When the point defect Fe_{i} in normal spinel Al2MgO4 is calculated with r²SCAN with HSE06 band edges (remark: a lower state may be missing), the lowest stable charge is -1 e.
When the point defect P_{i} in rutile GeO2 is calculated with DD-RSH-CAM (remark: a lower state may be missing; this method missed its lab check), the lowest stable charge is 0.00 e.
We ran HSE on the point defect Pb_{Mg} in rutile MgF2 (remark: a charge may not be stable) and found that its lowest stable charge is -2 e.
We ran DD-RSH-CAM on the point defect Pd_{Sb} in BiSbTe3 [P2/m] (an ordered alloy) (remark: a charge may not be stable; a further charge may be stable; this method missed its lab check) and found that its lowest stable charge is -3 e.
We ran HSE on the point defect Ni_{Al} in Al3GaP4 [P-43m] (an ordered alloy) (remark: a charge may not be stable; this method missed its lab check) and found that its lowest stable charge is -2 e.
We ran r²SCAN with HSE06 band edges on the point defect Pt_{i} in rhombohedral TiBaO3 (remark: a lower state may be missing; a further charge may be stable) and found that its lowest stable charge is 1 e.
When interstitial As in stibnite Sb2S3 [Pnma] is calculated with DD-RSH-CAM (remark: a lower state may be missing; this method missed its lab check), the lowest stable charge is -3 e.
We ran HSE on the point defect Ir_{Ga} in CuAu-I AlGaAs2 (an ordered alloy) and found that its lowest stable charge is -1 e.
We ran DD-RSH-CAM on the point defect Pt_{Hf} in zircon-type HfSiO4 (remark: a further charge may be stable) and found that its lowest stable charge is -4 e.
We ran r²SCAN with HSE06 band edges on the point defect Ir_{Al} in Al8SbAs7 [F-43m] (an ordered alloy, on the 16e site with 3 As + 1 Sb neighbours at a mean 2.49 Å) and found that its lowest stable charge is -1 e.